Calculated properties

r2SCAN on HSE06 geometries gives the O_N–Zr_Al center in wurtzite AlN (charge +1, spin 1/2, about Cs symmetry, nucleus: N with 3 Al at 1.87 to 1.88 Å and 1 Zr at 2.21 Å, 2.21 Å from the atom with the most spin) (remark: in a test radical the isotropic part was over 25% off the all-electron value) a ¹⁴N Fermi contact hyperfine constant of -0.17 MHz and a dipolar hyperfine coupling T of ¹⁴N (A∥ = A_iso + 2T) of 1.87 MHz.

PBEsol on HSE06 geometries predicts that Cu on B's site in cubic BN (charge 0, spin 1, about C2v symmetry, nucleus: N with 4 B at 1.54 to 1.57 Å, 3.93 Å from the atom with the most spin, mean of 4 alike) has a ¹⁴N Fermi contact hyperfine constant of 1.57 MHz, a dipolar hyperfine coupling T of ¹⁴N (A∥ = A_iso + 2T) of 0.59 MHz, a ¹⁴N NQCC of -0.23 MHz and a site spin magnetisation (Voronoi-cell integration) of 0.018 electrons.

PBEsol on HSE06 geometries predicts that the Ca_Ga–P_N center in wurtzite GaN (charge 0, spin 1/2, about C3v symmetry, nucleus: N with 4 Ga at 1.95 to 1.97 Å, 3.13 Å from the atom with the most spin, mean of 3 alike) has a ¹⁴N Fermi contact hyperfine constant of 5.56 MHz, a dipolar hyperfine coupling T of ¹⁴N (A∥ = A_iso + 2T) of 3.30 MHz, a ¹⁴N NQCC of 0.45 MHz and a site spin magnetisation (Voronoi-cell integration) of 0.064 electrons.